Computed values

Calculations on trigonal PdAg2H2 in P-3m1 with anisotropic Eliashberg theory in PBEsol yield a superconducting transition temperature from anisotropic Eliashberg theory of 2.1 K. Calculations on cubic TiCu2Zn in Fm-3m with anisotropic Eliashberg theory in PBEsol yield a superconducting transition temperature from anisotropic Eliashberg theory of 0.0 K. With anisotropic Eliashberg theory in PBEsol, we obtain for LaRhSbO in P4/nmm a superconducting transition temperature from anisotropic Eliashberg theory of 0.2 K. Calculations on orthorhombic LaAgSi2 in Cmcm with anisotropic Eliashberg theory in PBEsol yield a superconducting transition temperature from anisotropic Eliashberg theory of 0.0 K. Calculations on antiperovskite Ti3TlC with anisotropic Eliashberg theory in PBEsol yield a superconducting transition temperature from anisotropic Eliashberg theory of 0.0 K. With anisotropic Eliashberg theory in PBEsol, we obtain for tetragonal YZrCu4Si4 in P4/mmm a superconducting transition temperature from anisotropic Eliashberg theory of 0.0 K. With anisotropic Eliashberg theory in PBEsol, we obtain for cubic La3PbH in Pm-3m a superconducting transition temperature from anisotropic Eliashberg theory of 13.1 K. Calculations on Ac3Sn in Pm-3m with anisotropic Eliashberg theory in PBEsol yield a superconducting transition temperature from anisotropic Eliashberg theory of 2.8 K. Calculations on cubic ZrCu2Hg in Fm-3m with anisotropic Eliashberg theory in PBEsol yield a superconducting transition temperature from anisotropic Eliashberg theory of 0.0 K. Calculations on rhombohedral Ti3MoC4 in R-3m with anisotropic Eliashberg theory in PBEsol yield a superconducting transition temperature from anisotropic Eliashberg theory of 8.1 K. Calculations on BaLa3Bi4 in Pm-3m with anisotropic Eliashberg theory in PBEsol yield a superconducting transition temperature from anisotropic Eliashberg theory of 0.0 K. With anisotropic Eliashberg theory in PBEsol, we obtain for tetragonal YIr2BeSi in I4mm a superconducting transition temperature from anisotropic Eliashberg theory of 0.0 K. Calculations on BaCd2 in Imma with anisotropic Eliashberg theory in PBEsol yield a superconducting transition temperature from anisotropic Eliashberg theory of 0.0 K. Calculations on hexagonal BaCuSi in P6_3/mmc with anisotropic Eliashberg theory in PBEsol yield a superconducting transition temperature from anisotropic Eliashberg theory of 1.3 K. Calculations on cubic Ti3HgC in Pm-3m with anisotropic Eliashberg theory in PBEsol yield a superconducting transition temperature from anisotropic Eliashberg theory of 0.0 K. Calculations on Hf2Ta3Re in R-3m with anisotropic Eliashberg theory in PBEsol yield a superconducting transition temperature from anisotropic Eliashberg theory of 1.8 K. Calculations on hexagonal Li2Ir in P6/mmm with anisotropic Eliashberg theory in PBEsol yield a superconducting transition temperature from anisotropic Eliashberg theory of 0.0 K. Calculations on cubic TiTc3 in Fm-3m with anisotropic Eliashberg theory in PBEsol yield a superconducting transition temperature from anisotropic Eliashberg theory of 12.6 K. Experiment gives Ti0.25Tc0.75 (alloy, bcc, Im-3m) a superconducting temperature of 5.1 K (polycrystal, as-cast, inductive). With anisotropic Eliashberg theory in PBEsol, we obtain for 1T-PdSe2 a superconducting transition temperature from anisotropic Eliashberg theory of 0.4 K. With anisotropic Eliashberg theory in PBEsol, we obtain for hexagonal Th2Re3Tc in P6_3/mmc a superconducting transition temperature from anisotropic Eliashberg theory of 2.1 K. Calculations on rhombohedral ScHfBeAl3 in R-3m with anisotropic Eliashberg theory in PBEsol yield a superconducting transition temperature from anisotropic Eliashberg theory of 0.2 K. Calculations on tetragonal SrRu2Sb2 in I4/mmm with anisotropic Eliashberg theory in PBEsol yield a superconducting transition temperature from anisotropic Eliashberg theory of 0.0 K. With anisotropic Eliashberg theory in PBEsol, we obtain for orthorhombic NaRaAu in Cmcm a superconducting transition temperature from anisotropic Eliashberg theory of 0.0 K. Calculations on La2YbTh in P4/mmm with anisotropic Eliashberg theory in PBEsol yield a superconducting transition temperature from anisotropic Eliashberg theory of 3.6 K.